Computed values

Task: estimate the r2SCAN+rVV10 with HSE06 band edges result for a vertical HfS2/Bi2Te2S heterostructure of monolayers (remark: this method failed a lab check: barrier for holes).
Answer: valence-band edge of the bottom layer above that of the top layer 1.160 eV